DFT results

ZrSiO4 (I41/amd), V_O–F_O center, in the lowest form on its migration path | DFT-PBEsol (remark: a rival form or path lies close; not checked against measurements) | relaxation volume in charge state +1 with the Fermi level at the valence band maximum: -3.0 Å3 | V_rel (q = +1, EF = CBM): 1.2 Å3
Al3Nb (I4/mmm), V_Nb–H_i center, D022 structure | DFT-r2SCAN | defect relaxation volume (256-site supercell): -1.5 Å3 | nearest defect atom–Al distance: 2.02 angstrom | separation between the H defect and the vacancy center: 1.69 angstrom | Bader charge of the H defect atom: -0.96 e
hexagonal GaN, Mn_Ga–As_N center, in its lowest form at each charge | DD-r²SCAN (remark: not checked against measurements) | relaxation volume in charge state +1 with the Fermi level at the valence band maximum: 15.4 Å3 | V_rel (q = +1, EF = CBM): 21.4 Å3 | ∂E^f/∂ε_biax, (001) plane, tensile ε > 0, q = +1, EF = VBM: -409 meV/% | rate of change of the formation energy with uniaxial-stress tensile strain along [100], q = +1, Fermi energy at the valence band edge, lowest value over orientations: -186 meV/% | strain coefficient of the formation energy (tension positive) for uniaxial loading along [100] with free lateral relaxation, most positive over orientations, charge +1, Fermi level at EV: -114 meV/%
wurtzite AlN (P63mc), S on N's site next to Zr on Al's site, in its lowest form at each charge | DFT-r2SCAN (remark: not checked against measurements) | relaxation volume in charge state -1 with the Fermi level at the valence band maximum: 23.5 Å3 | V_rel (q = -1, EF = CBM): 16.8 Å3 | ∂E^f/∂ε_biax, (001) plane, tensile ε > 0, q = -1, EF = VBM: -540 meV/% | rate of change of the formation energy with uniaxial-stress tensile strain along [100], q = -1, Fermi energy at the valence band edge, lowest value over orientations: -206 meV/% | strain coefficient of the formation energy (tension positive) for uniaxial loading along [100] with free lateral relaxation, most positive over orientations, charge -1, Fermi level at EV: -186 meV/%
zinc-blende ZnS (F-43m), Ag on Zn's site next to a vacancy of S, in its lowest form at each charge | DD-r²SCAN (remark: not checked against measurements) | relaxation volume in charge state -1 with the Fermi level at the valence band maximum: -23.5 Å3 | V_rel (q = -1, EF = CBM): -33.4 Å3 | ∂E^f/∂ε_biax, (001) plane, tensile ε > 0, q = -1, EF = VBM: 94 meV/% | rate of change of the formation energy with uniaxial-stress tensile strain along [110], q = -1, Fermi energy at the valence band edge, lowest value over orientations: 41 meV/% | strain coefficient of the formation energy (tension positive) for uniaxial loading along [110] with free lateral relaxation, most positive over orientations, charge -1, Fermi level at EV: 55 meV/%
zinc-blende InP (F-43m), Be on In's site next to Mg on In's site, in its lowest form at each charge | DD-r²SCAN (remark: the pair may not be bound) | relaxation volume in charge state -2 with the Fermi level at the valence band maximum: -26.5 Å3 | V_rel (q = -2, EF = CBM): -54.6 Å3 | biaxial strain coefficient of the defect formation energy ((001) plane, tensile positive), lowest value over all orientations, charge state -2, Fermi energy at the valence-band edge: 100 meV/% | biaxial strain coefficient of the defect formation energy ((001) plane, tensile positive), highest value over all orientations, charge state -2, Fermi energy at the valence-band edge: 110 meV/% | rate of change of the formation energy with uniaxial-stress tensile strain along [110], q = -2, Fermi energy at the valence band edge, lowest value over orientations: 48 meV/% | strain coefficient of the formation energy (tension positive) for uniaxial loading along [110] with free lateral relaxation, most positive over orientations, charge -2, Fermi level at EV: 55 meV/%
3C-SiC (F-43m), C on Si's site next to N on C's site, in its lowest form at each charge | DFT-r2SCAN (remark: not checked against measurements) | relaxation volume ΔV_rel of the 0 charge state: -7.7 Å3 | dE_f/dε for biaxial strain in the (001) plane, tension positive, q = 0: 148 meV/% | strain derivative of the defect formation energy for uniaxial stress along [110] (tensile strain positive), charge state 0, minimum over defect orientations: -9 meV/% | rate of change of the formation energy with uniaxial-stress tensile strain along [110], q = 0, highest value over orientations: 165 meV/%
diamond cubic Si (Fd-3m), Au on Si's site next to Se on Si's site, in its lowest form at each charge | DFT-HSE06 (remark: the spin is unsure) | relaxation volume in charge state +1 with the Fermi level at the valence band maximum: 9.0 Å3 | V_rel (q = +1, EF = CBM): 6.2 Å3 | ∂E^f/∂ε_biax, (001) plane, tensile ε > 0, q = +1, EF = VBM: -69 meV/% | rate of change of the formation energy with uniaxial-stress tensile strain along [110], q = +1, Fermi energy at the valence band edge, lowest value over orientations: -59 meV/% | strain coefficient of the formation energy (tension positive) for uniaxial loading along [110] with free lateral relaxation, most positive over orientations, charge +1, Fermi level at EV: -6 meV/%
zinc-blende GaAs, Ar_i center, in the lowest form on its migration path | DFT-PBEsol (remark: the same calculation in r2SCAN missed its lab check) | relaxation volume ΔV_rel of the 0 charge state: 27.4 Å3
hexagonal GeO2, H_i–Y_Ge center, in its lowest form at each charge | DFT-r2SCAN (remark: not checked against measurements) | relaxation volume ΔV_rel of the 0 charge state: 19.3 Å3 | dE_f/dε for biaxial strain in the (001) plane, tension positive, q = 0: -73 meV/% | strain derivative of the defect formation energy for uniaxial stress along [100] (tensile strain positive), charge state 0, minimum over defect orientations: -62 meV/% | rate of change of the formation energy with uniaxial-stress tensile strain along [100], q = 0, highest value over orientations: 31 meV/%
RuO2 (P42/mnm), phosphorus trapped by the ruthenium vacancy, P next to 6 O | DFT-r2SCAN (remark: run without spin, though r2SCAN would give the crystal moments; rough, from a coarse k-mesh) | Ω_rel: -9.5 Å3
rutile SnO2, In_Sn–In_Sn center, in its lowest form at each charge | DD-r²SCAN (remark: the pair may not be bound; not checked against measurements) | relaxation volume in charge state -2 with the Fermi level at the valence band maximum: 9.9 Å3 | V_rel (q = -2, EF = CBM): -7.3 Å3 | ∂E^f/∂ε_biax, (001) plane, tensile ε > 0, q = -2, EF = VBM: -162 meV/% | strain coefficient of the formation energy for uniaxial stress along [100], tension positive, charge state q = -2, EF = VBM: -32 meV/%
α-quartz SiO2, Cu_i–C_O center, in its lowest form at each charge | HSEsol (remark: not checked against measurements) | relaxation volume in charge state -1 with the Fermi level at the valence band maximum: 26.8 Å3 | V_rel (q = -1, EF = CBM): 10.1 Å3 | ∂E^f/∂ε_biax, (001) plane, tensile ε > 0, q = -1, EF = VBM: -85 meV/% | rate of change of the formation energy with uniaxial-stress tensile strain along [100], q = -1, Fermi energy at the valence band edge, lowest value over orientations: -51 meV/% | strain coefficient of the formation energy (tension positive) for uniaxial loading along [100] with free lateral relaxation, most positive over orientations, charge -1, Fermi level at EV: -27 meV/%
anatase TiO2 (I41/amd), interstitial Br, in the lowest form on its migration path | DFT-HSE06 (remark: not checked against measurements) | relaxation volume in charge state +1 with the Fermi level at the valence band maximum: 13.5 Å3 | V_rel (q = +1, EF = CBM): 13.3 Å3
Ni2Al3 (P-3m1), bromine trapped by the nickel vacancy, Br next to 7 Al | DFT-r2SCAN (remark: rough, from a coarse k-mesh) | Ω_rel: 18.0 Å3
MoC (P-6m2), interstitial F, another low site, F takes a site of C and pushes that atom out, F next to 6 Mo and 3 C, host C displaced off the lattice sites, 0.43 Å from the nearest ideal C site | DFT-r2SCAN (remark: rough, from a coarse k-mesh) | Ω_rel: 7.6 Å3